Computed values

tetragonal Bi2ZnTiO6 (P4mm, no. 99) / r²SCAN+rVV10 shifted to the HSE06 gap / computed onset above band gap: 1.47 eV / onset of direct absorption at 10 per μm: 4.38 eV / direct absorption at 589 nm: 0.00 per μm / efficiency of an ideal solar cell 0.5 μm thick by direct absorption: 0.5 %
monoclinic C12H18ClNO2 (P2_1, no. 4) / r²SCAN+rVV10 / mean Bader charge (C): 0.18 e / mean Bader charge (H): 0.12 e / mean Bader charge (O): -1.19 e / mean Bader charge (N): -1.16 e / mean Bader charge (Cl): -0.75 e
tetragonal SrLa(AsO4)2 (I-4, no. 82) / DFT-r2SCAN / formation energy: -2.2 eV/atom
orthorhombic CsKPdBr4 (Pmmm, no. 47) / r²SCAN+rVV10 shifted to the HSE06 gap / refractive index at 589 nm (along a): 1.66 / refractive index at 589 nm (along b): 1.97 / refractive index at 589 nm (along c): 1.93